First-principles data

1. 4H-CSi, Ni_Si defect, 4H polytype, charge -1, spin 3/2, on the hexagonal site of Si, about C3v symmetry, nucleus: C with 4 Si at 1.88 to 1.89 Å, 4.75 Å from the atom with the most spin, mean of 3 alike: PBEsol on HSE06 geometries carbon-13 contact hyperfine coupling 3.89 MHz, anisotropic ¹³C HFC A_aniso (A∥ = A_iso + 2A_aniso) 0.86 MHz, net unpaired spin inside the atomic Voronoi polyhedron 0.023 electrons